NiBr₂ (R3̄m, No. 166) / DFT (LDA) / net spin moment 0.67 μB/atom